{"compound": "Ba2MnP2", "space_group": "Ibam", "method": "r²SCAN+rVV10", "theoretical least direct gap [eV]": 0.89}
{"compound": "BaCuIn₂", "space_group": "Cmcm, no. 63", "method": "r2SCAN", "elastic constant (C44) [GPa]": 17.1, "elastic constant (C55) [GPa]": 37.7, "elastic constant (C66) [GPa]": 20.1}
{"compound": "AgInGeSe4", "space_group": "I-4", "method": "r²SCAN with spin–orbit coupling", "valence split off energy [eV]": 0.28, "valence spin splitting [meV]": 13, "valence spin splitting coefficient α [eV Å]": 0.22, "conduction spin splitting [meV]": 0.00, "conduction spin splitting coefficient α [eV Å]": 0.06}
{"compound": "spinel Li₂ZnMn₃O₈", "method": "HSE06", "sizes of the largest moments within atomic spheres (Mn) [μB]": 2.59, "measured": "LiZn0.5Mn1.5O4 (alloy, spinel): ordered moment 1.98 μB (powder, for Mn, 1.5 K, neutron diffraction)"}
{"compound": "PuRuB₂", "space_group": "Pnma, no. 62", "method": "r2SCAN", "elastic constant (C11) [GPa]": 312, "elastic constant (C12) [GPa]": 91.6, "elastic constant (C13) [GPa]": 148, "elastic constant (C22) [GPa]": 386, "elastic constant (C23) [GPa]": 119, "elastic constant (C33) [GPa]": 346}
{"compound": "YMgPd₄Zn₂", "space_group": "R3̄m, no. 166", "method": "r2SCAN", "states at the Fermi level [per eV per atom]": 0.42}
{"compound": "HfTiNbZn", "space_group": "P4mm", "method": "r2SCAN", "shear modulus [GPa]": 29.4, "Young's modulus [GPa]": 81.0, "Poisson ratio": 0.38, "density [g/cm³]": 8.95, "hydrostatic bulk modulus [GPa]": 110, "universal anisotropy index": 6.6}
{"compound": "C₁₃H₁₃O₅PW", "space_group": "P1̄, no. 2", "method": "r²SCAN+rVV10", "cohesive energy with spin-orbit coupling [eV/atom]": 5.03}